Calculated properties

Task: estimate the HSE06 with spin–orbit coupling result for holes in Ca2HfZrN4 [P2/m].
Answer: (PF/τ)_max (300 K) 5.8 ×10¹⁰ W/(m K² s), (PF/τ)_max (600 K) 17 ×10¹⁰ W/(m K² s) and (PF/τ)_max (900 K) 40 ×10¹⁰ W/(m K² s)